{"formula": "Nb2Ag", "sg": "#140", "xc": "DFT-r2SCAN", "mean atomic volume [Å3/atom]": 18}
{"formula": "TlSe-type InGaTe2", "sg": "I4/mcm", "case": "-1% biaxial strain in the (110) plane", "xc": "DFT-HSE06", "mean atomic volume [Å3/atom]": 30}
{"formula": "Sr2LaTaSe6", "sg": "#148", "xc": "DFT-r2SCAN", "mean atomic volume [Å3/atom]": 30}
{"formula": "ZrTaSeTe3", "sg": "#156", "case": "ε_biax = +1% in the (0001) plane", "xc": "rev-vdW-DF2", "mean atomic volume [Å3/atom]": 28}
{"formula": "NaAgCdS2", "sg": "#156", "xc": "DFT-PBEsol", "mean atomic volume [Å3/atom]": 21}
{"formula": "Mg4ScAg3", "sg": "#229", "xc": "DFT-PBEsol", "mean atomic volume [Å3/atom]": 19}
{"formula": "Al2Tl2TeSe3", "sg": "#156", "xc": "HSEsol", "mean atomic volume [Å3/atom]": 24}
{"formula": "CaIrCoSi2", "sg": "#119", "xc": "optB88-vdW", "mean atomic volume [Å3/atom]": 16}
{"formula": "Ba2ZrSnO6", "sg": "#148", "xc": "DFT-HSE06", "mean atomic volume [Å3/atom]": 14}
{"formula": "HfTiSn4", "sg": "#97", "xc": "optPBE-vdW", "mean atomic volume [Å3/atom]": 25}
{"formula": "LiTiPdIn", "sg": "#216", "xc": "SCAN", "mean atomic volume [Å3/atom]": 16}
{"formula": "Cd2Zn5Te7", "sg": "#160", "xc": "vdW-DF", "mean atomic volume [Å3/atom]": 34}
{"formula": "InLaPt4", "sg": "F-43m", "xc": "MACE-MPA-0 (machine-learned potential)", "mean atomic volume [Å3/atom]": 19}
{"formula": "LaPt2Au", "sg": "C2/m", "xc": "DFT-r2SCAN", "mean atomic volume [Å3/atom]": 20}
{"formula": "B5N2P2As", "sg": "Imm2", "xc": "DFT (LDA)", "mean atomic volume [Å3/atom]": 9}
{"formula": "WGa2", "sg": "#166", "xc": "WC", "mean atomic volume [Å3/atom]": 17}